| compound | system | functional | remark | result |
|---|---|---|---|---|
| clean Al(111) | surface Al atom (bonded to 9 Al, and to O of the adsorbate; 0.1 Å above the adsorbate-free surface's top heavy atom; one of 3 alike) beside reacted O3 (split into 3 × O (on Al)), 0.91 nm⁻² coverage | r²SCAN on r²SCAN+rVV10 geometries | other products may be lower | ground-state q_Bader(Al) 0.69 e; atoms-in-molecules (AIM) charge on Al with the core vacancy present and its charge counted -0.51 e |
| corundum (Al2O3) | N dopant on an O site (N_O), charge +3, atom: Al with 5 O at 1.77 to 2.02 Å and 1 N at 2.09 Å, 2.1 Å from the defect | r2SCAN | - | Al Bader charge q (ground state) 2.49 e; change in Al Bader charge relative to the perfect crystal -0.02 e |